Computed values

platinum disulfide in P-3m1, No. 164, two-dimensional (2D) nanosheet, 4 layers thick; PBE+D3(BJ); energy of cleavage: 0.62 J/m2